1. antimony substituting for silicon at the Σ5 (210)[001] symmetric tilt grain boundary in fluorite NiSi$_2$, area per solute atom of 1.30 nm²: PBEsol (remark: not checked against measurements; the cut leaves faces that lie above the crystal's plain ones) Rice-Wang change in work of separation per solute atom, solute at its most stable site on either fracture surface (negative if embrittling) -1.21 eV
2. cobalt at the coincidence-lattice interface between Ru(0001) and the Ta-terminated (0001) face of WC-type TaN, 1.01 nm² of interface per solute atom, surface cell ratio 16:13, relative rotation 13.9°, residual TaN strain 2.2% / 2.2%: r²SCAN (remark: this method missed its lab check; an idealized interface, with no sites tried inside the TaN; the host has moments that may be an artifact; the conductor would break within itself first) change in ideal work of separation per segregant atom, Rice-Wang thermodynamic model, segregant on the TaN fracture surface (negative if embrittling) -0.12 eV, change in ideal work of separation per unit area on solute segregation, solute remaining on the TaN surface -0.02 J m⁻²
3. Pd at the coincidence interface of Cu(111) with bcc Ta(110), one solute atom per 0.78 nm², matched at 14:10 surface cells, rotated by 10.2°, Ta strained by 3.1% and -2.7%: PBEsol (remark: the same calculation in r2SCAN missed its lab check; an idealized interface, with no sites tried inside the Ta; the conductor would break within itself first) effect of solute on work of separation, per solute atom, Rice-Wang (positive = cohesion-enhancing, negative = embrittling), Cu-side fracture surface carrying the solute 0.29 eV
4. Ru at the Σ5 (001) twist grain boundary in fcc Rh, one solute atom per 0.72 nm²: PBEsol (remark: only its sign in r2SCAN was checked against measurements) Rice-Wang change in work of separation per solute atom, solute at its most stable site on either fracture surface (negative if embrittling) -0.04 eV
5. S substituting for Si at the coincidence interface of tetragonal MoSi2(110) with bcc Ta(110), area per solute 1.06 nm², surface cell ratio 3:7, relative rotation 24.7°, residual Ta strain 1.4% / -3.1%: PBEsol (remark: the same calculation in r2SCAN missed its lab check; an idealized interface, with no sites tried inside the Ta; the conductor would break within itself first) effect of solute on work of separation, per solute atom, Rice-Wang (positive = cohesion-enhancing, negative = embrittling), Ta-side fracture surface carrying the solute -2.38 eV
6. B substituting for Si at the coincidence interface of B20 CoSi(001) with Ta-terminated WC-type TaN(0001), 1.54 nm² of interface per solute atom, surface cell ratio 8:21, relative rotation 0°, residual TaN strain -0.5% / -1.5%: r²SCAN (remark: this method missed its lab check; an idealized interface, with no sites tried inside the TaN; the host has moments that may be an artifact; the interface was relaxed in a higher electronic state; the conductor would break within itself first) change in ideal work of separation per segregant atom, Rice-Wang thermodynamic model, segregant on the CoSi fracture surface (negative if embrittling) 1.24 eV, change in ideal work of separation per unit area on solute segregation, solute remaining on the CoSi surface 0.13 J m⁻²
7. oxygen segregated at the Cu(111)∥C-terminated 3C-SiC($\bar{1}$$\bar{1}$$\bar{1}$) coincidence interface, 0.72 nm² of interface per solute atom, surface cell ratio 13:9, relative rotation 13.9°, residual SiC strain -1.4% / -1.4%: RPBE (remark: the same calculation in r2SCAN missed its lab check; an idealized interface, with no sites tried inside the SiC; includes a transfer of charge that parted faces wouldn't have) change in ideal work of separation per segregant atom, Rice-Wang thermodynamic model, segregant on the SiC fracture surface (negative if embrittling) -0.43 eV
8. interstitial O at the coincidence interface of Si-terminated CoSi2(111) with β-Si3N4(0001), 0.49 nm² of interface per solute atom, surface cell ratio 4:1, relative rotation 0°, residual Si$_3$N$_4$ strain -1.2% / -1.2%: PBEsol (remark: the same calculation in r2SCAN missed its lab check; an idealized interface, with no sites tried inside the Si3N4; the fracture surfaces are metastable) change in ideal work of separation per segregant atom, Rice-Wang thermodynamic model, segregant on the CoSi$_2$ fracture surface (negative if embrittling) 0.55 eV
9. substitutional C on the Si site at the coherent C54 TiSi$_2$(001)/O-terminated α-quartz SiO$_2$(0001) interface, 1 solute per 0.59 nm², 1:1 surface-cell coincidence, twist 0.1°, SiO$_2$ strain -2.9% and -3.4%, axes set so that a < b < c: RPBE (remark: the same calculation in r2SCAN missed its lab check; an idealized interface, with no sites tried inside the SiO2; the conductor would break within itself first; the fracture surfaces are metastable; the bare oxygen-rich face may have a lower form) change in ideal work of separation per segregant atom, Rice-Wang thermodynamic model, segregant on the TiSi$_2$ fracture surface (negative if embrittling) -0.03 eV
10. B (interstitial) at the (111) Al$_3$Sc // (0001) Ru coincidence interface, area per solute 0.87 nm², surface cell ratio 3:13, relative rotation 16.1°, residual Ru strain 2.7% / 2.7%: PBEsol (remark: the same calculation in r2SCAN missed its lab check; an idealized interface, with no sites tried inside the Ru; the conductor would break within itself first) change in ideal work of separation per segregant atom, Rice-Wang thermodynamic model, segregant on the Al$_3$Sc fracture surface (negative if embrittling) 0.61 eV
11. Zr at the Mo(001)/TiN(001) coincidence interface, 0.79 nm² of interface per solute atom, surface cell ratio 8:9, relative rotation 45°, residual TiN strain -0.7% / -0.7%: r²SCAN (remark: this method missed its lab check; an idealized interface, with no sites tried inside the TiN) effect of solute on work of separation, per solute atom, Rice-Wang (positive = cohesion-enhancing, negative = embrittling), Mo-side fracture surface carrying the solute 0.18 eV, ΔW$_{sep}$ per unit area, solute staying with the Mo slab on separation 0.04 J m⁻²
12. N solute atom at the Σ3 (111) symmetric tilt grain boundary about [1$\bar{1}$0] in fcc Ir, area per solute atom of 0.77 nm²: RPBE (remark: only its sign in r2SCAN was checked against measurements) Rice-Wang change in cleavage work per impurity atom (negative when embrittling), impurity left in place on cleavage -2.86 eV
13. Si at the coincidence interface of Rh(111) with bcc Ta(110), area per solute 0.75 nm², surface cell ratio 6:5, relative rotation 19.5°, residual Ta strain -0.4% / -2.4%: r²SCAN (remark: this method missed its lab check; an idealized interface, with no sites tried inside the Ta; the host has moments that may be an artifact; the conductor would break within itself first) effect of solute on work of separation, per solute atom, Rice-Wang (positive = cohesion-enhancing, negative = embrittling), Rh-side fracture surface carrying the solute -0.45 eV, ΔW$_{sep}$ per unit area, solute staying with the Rh slab on separation -0.10 J m⁻²
14. Ta at the coincidence boundary between Mo (110) and hexagonal wurtzite AlN (000$\bar{1}$) terminated by N, 0.84 nm² of interface per solute atom, surface cell ratio 6:5, relative rotation 19.5°, residual AlN strain 1.4% / -0.6%: RPBE (remark: the same calculation in r2SCAN missed its lab check; an idealized interface, with no sites tried inside the AlN; includes a transfer of charge that parted faces wouldn't have) change in ideal work of separation per segregant atom, Rice-Wang thermodynamic model, segregant on the AlN fracture surface (negative if embrittling) -3.42 eV
15. Mn on the Al sublattice at the metastable structure of the Σ5 (310)[001] symmetric tilt boundary in θ-CuAl$_2$, area per solute atom of 0.91 nm²: RPBE (remark: not checked against measurements) Rice-Wang change in work of separation per solute atom, solute at its most stable site on either fracture surface (negative if embrittling) 0.26 eV
16. N (interstitial) at the CSL interface between MoSi$_2$(110) (tetragonal) and TaN(0001) (WC prototype, Ta-terminated), 0.71 nm² of interface per solute atom, surface cell ratio 4:9, relative rotation 0.1°, residual TaN strain 2.8% / 2.5%: r²SCAN (remark: this method missed its lab check; an idealized interface, with no sites tried inside the TaN; the host has moments that may be an artifact; the conductor would break within itself first) change in ideal work of separation per segregant atom, Rice-Wang thermodynamic model, segregant on the MoSi$_2$ fracture surface (negative if embrittling) -0.20 eV, change in ideal work of separation per unit area on solute segregation, solute remaining on the MoSi$_2$ surface -0.05 J m⁻²